Simulation summary

Within r2SCAN, the Ti-Rh compound TiRh in Cmcm is found to have an absorption of a small sphere in water (400 to 700 nm) of 9.4 μm²/μm³ and an absorption of a small sphere in water (700 to 1350 nm) of 3.8 μm²/μm³.